DFT results

Be2TiN2 in P-3m1, no spin by r2SCAN → density 4.11 g/cc, atomisation energy per atom 5.60 eV per atom, DOS at EF 0.215 per eV per atom
MgMnO6Te in P312 by r2SCAN+U → density 5.18 g/cc, energy above the convex hull of competing phases -17 meV atom⁻¹
Au2Se7Sr8 in R-3m, spin-unpolarized by r2SCAN+rVV10 → density 5.38 g/cc, atomisation energy per atom 4.53 eV per atom
S2Te in Pbca by rev-vdW-DF2 → density 3.77 g/cc
Ca4HfN4 in Cmcm by r2SCAN → density 4.29 g/cc, energy above the convex hull of competing phases 164 meV atom⁻¹, atomisation energy per atom 4.95 eV per atom
IrPt in C2/m by r2SCAN → density 21.82 g/cc, energy above the convex hull of competing phases 19 meV atom⁻¹, atomisation energy per atom 6.36 eV per atom, DOS at EF 1.05 per eV per atom
Ra2Hg in R-3m, no spin by r2SCAN+D4 → density 6.14 g/cc, DOS at EF 1.109 per eV per atom
Al6S13Zn4 in I-43m by r2SCAN → density 2.64 g/cc, energy above the convex hull of competing phases 131 meV atom⁻¹, atomisation energy per atom 3.92 eV per atom
Al3U in Pm-3m by r2SCAN → density 6.72 g/cc, energy above the convex hull of competing phases -36 meV atom⁻¹, atomisation energy per atom 4.34 eV per atom, DOS at EF 0.50 per eV per atom; vs measured: density 6.7 g/cm³ (AuCu3 type, X-ray density)
BCo4Pr in P6/mmm by r2SCAN → density 8.26 g/cc
CoNiBeAl in F-43m by r2SCAN → density 6.21 g/cc, energy above the convex hull of competing phases 63 meV atom⁻¹, atomisation energy per atom 4.63 eV per atom, DOS at EF 0.26 per eV per atom
CsY4Ge5 in Cmcm by PBEsol → density 5.24 g/cc, energy above the convex hull of competing phases 43 meV atom⁻¹, DOS at EF 0.55 per eV per atom